Simulation summary

A Te(O) center in corundum (alumina) (spin magnetic moments of 1 and 0 μB in charge states +5 and +4, respectively, metastable in charge state +4) was studied in HSE (remark: it has rearranged away from the named sites; an unsure charge correction; such values missed their lab check), where its E(q = +5, R_eq of q = +4) − E(q = +5, R_eq of q = +5) equals 1.30 eV, its dimensionless Huang–Rhys coupling constant S for the defect relaxing in charge state +5 from its charge +4 geometry equals 30, its effective mode energy in charge state +5, one-dimensional +5/+4 configuration coordinate equals 35 meV, its E(q = +4, R_eq of q = +5) − E(q = +4, R_eq of q = +4) equals 1.29 eV, its dimensionless Huang–Rhys coupling constant S for the defect relaxing in charge state +4 from its charge +5 geometry equals 26 and its effective mode energy in charge state +4, one-dimensional +5/+4 configuration coordinate equals 40 meV.
A Fe(Ti) center in orthorhombic titanium disilicide (TiSi2) (Cmcm) was studied in r²SCAN (remark: not checked against measurements), where its dissolution energy of Fe with elemental bulk Fe and Ti as reference states equals 2.79 eV.
Within GGA-PBEsol, the band of the O-H stretch of OH bonded to Si (2 modes per cell) at the reacting site before the step O-H* + HfCl4 → O-HfCl3* + HCl on α-cristobalite SiO2(101) with 2.4 OSiMe3 and 2.4 OH per nm² (1.6 nm² cell) (remark: not checked against measurements; one of several forms of this termination) is found to have an out-of-plane IR intensity per cell of 11 km/mol.
Within rev-vdW-DF2, the reaction Al(CH3)3* → Al(CH3)2* + CH3* on Al-terminated RuAl(100) precovered with 2.5 (EtCp) per nm² (periodic surface cell of 1.61 square nanometres) (remark: this method puts whole depositions too far uphill; the layer rearranges into a higher form than its reference, and a lower one may exist; an adsorbed state may be short-lived; the search may have missed a lower arrangement of the layer) is found to have a reaction energy for separately adsorbed reactants and products of 0.50 eV.
Within r2SCAN+rVV10 on rev-vdW-DF2 geometries, an ordered monolayer of the alcohol C8H18O (R-OH → RO* + ½ H2, R = octyl) on (111) face of bare nickel (remark: this kind of calculation missed its lab check) is found to have a most stable coverage by energy per molecule (among 3.85, 4.81 and 5.5) of 3.85 molecules/nm².
Within HSE, Zn on Al's site next to a vacancy of Al in wurtzite AlN (P63mc) (in its lowest form at each charge) (remark: the spin is unsure; its two charges lie on unlike sites or axes; not checked against measurements) is found to have a CTL (0/-1) referenced to the valence band edge, cell volume changed hydrostatically by -1.5% of 1.477 eV, a CTL (0/-1) referenced to the valence band edge, cell volume changed hydrostatically by +1.5% of 1.550 eV, a thermodynamic transition level ε(0/-1) relative to the valence band maximum under -2% biaxial strain in the (001) plane of 1.599 eV, a thermodynamic transition level ε(0/-1) relative to the valence band maximum under +2% biaxial strain in the (001) plane of 1.396 eV, an ε(0/-1) − E_VBM for the lowest-energy orientation under [100] uniaxial stress at -1% strain of 1.536 eV and an ε(0/-1) − E_VBM for the lowest-energy orientation under [100] uniaxial stress at +1% strain of 1.491 eV.
The reaction Sn(CH3COO)* + 3 F* → Sn vacancy + SnF3(CH3COO)(g) at a top Sn atom (originally bonded to 6 F) on (001) SnF4 surface (in-plane supercell area: 1.65 nm2) was studied in HSE06-D3(BJ)//r2SCAN+rVV10 (remark: not checked against measurements), where its etch product desorption energy equals 3.87 eV.
Within r²SCAN, a Zn atom (bonded to 4 O; 2.46 Å from the defect) at interstitial H (charge -1; as a hydroxyl; nearest metals Zn at 2.5 Å, Zn at 2.5 Å, Zn at 2.5 Å, Zn at 2.6 Å and Zn at 3.1 Å) in amorphous In-Zn oxide (In:Zn = 1:5) (remark: not checked against measurements; a learned potential made the glass; it may ionize in a larger cell; metals trap two of the electrons, and in HSE06 such forms are almost never as stable as charge +1; without the cell's charged background, about 0.2 eV higher per unit of positive charge; with the core hole its sign may differ) is found to have an initial-state zinc 1s core-electron binding energy minus its mean value in the film without defects of -0.36 eV and a Zn 1s binding energy shift without final-state effects, relative to the same atom in the absence of the defect of -0.49 eV.
An O atom (bonded to 2 Ga and 2 Zn; 3.65 Å from the defect) at an O vacancy with one H 3.0 Å away (charge -1; as H on metal; the missing O was bonded to 1 In and 2 Zn; the metals nearest to the vacant site are In at 1.5 Å, Zn at 1.7 Å, Zn at 2.6 Å, Ga at 3.1 Å and Zn at 3.1 Å) in amorphous In-Ga-Zn-O (In:Ga:Zn = 1:1:4) was studied in LAK on r2SCAN geometries (remark: such values missed their lab check; a learned potential made the glass; metals trap two of the electrons, and in HSE06 such forms are almost never as stable as charge +1), where its ¹⁷O NMR quadrupolar coupling parameter C_Q equals -3.30 MHz.
An O atom (neighbours Ga at 1.85 Å (which has 3 O), Zn at 2.02 Å (6 O), Zn at 2.17 Å (4 O), In at 2.25 Å (5 O); 2.42 Å from the defect) at an O vacancy with one H 2.8 Å away (charge 0; as H on metal; the missing O was bonded to 2 In, 1 Ga and 1 Zn; the metals nearest to the vacant site are In at 1.2 Å, Zn at 1.9 Å, Ga at 2.5 Å, In at 3.2 Å and Zn at 3.4 Å) in amorphous In-Ga-Zn oxide (In:Ga:Zn = 1:3:6) was studied in r²SCAN (remark: a learned potential made the glass; it may ionize in a larger cell; this form is never the stable one in HSE06), where its s-projected atomic spin population (PAW sphere) equals 0.005 electrons and its spin-up minus spin-down p occupancy of the atom's PAW sphere equals 0.035 electrons.
Within rev-vdW-DF2, the band of the wag of H bonded to Hf and Si (mixed with the bend of OH bonded to two Hf; the lower in wavenumber of 2 such; one mode per cell) at the reacting site after the step O-H* + SiH3(NSi2H6) → O-SiH3* + disilazane on hydroxylated (-111) face of monoclinic-phase HfO2 with singly coordinated OH at 2.3 nm⁻² and bridging OH at 2.3 nm⁻² (slab model with a cell area of 1.3 nm²) (remark: not checked against measurements; the product may have lower forms) is found to have an out-of-plane IR intensity per cell of 0.7 km/mol.
the reaction MoO2I2* → MoO2I* + I* on Mo(110) precovered with 14.3 Zn per nm² (1.12 nm² cell) was studied in harmonic transition-state theory on r2SCAN+rVV10//rev-vdW-DF2 (remark: the same calculation in rev-vdW-DF2 missed its lab check on clean surfaces' barriers; an adsorbed state may be short-lived; it may split as it lands; may be too fast, as any rise to the separated fragments isn't counted), where its log10 k_f(200 °C) in s⁻¹ equals 12.0, its log10 k_f(300 °C) in s⁻¹ equals 12.0 and its log10 k_f(400 °C) in s⁻¹ equals 12.1.